Computed values

1. CuBaCl3 (Cmcm): r2SCAN+rVV10 incompressibility 33 GPa
2. PaFe3O8 (Cmmm): r2SCAN+U incompressibility 158 GPa
3. GdNaSe2 (R-3m): r2SCAN meta-GGA incompressibility 41 GPa
4. InLi5S4 (P21/m): r2SCAN+rVV10 incompressibility 38 GPa
5. Al3Hf3C (Fd-3m): r2SCAN meta-GGA incompressibility 144 GPa
6. V2Ag3O8 (P-1): r2SCAN+U incompressibility 72 GPa
7. Pd6TaHf (P4/mmm): DFT (PBEsol) incompressibility 218 GPa
8. Sr2Ca2As2O (I4/mmm): r2SCAN meta-GGA incompressibility 57 GPa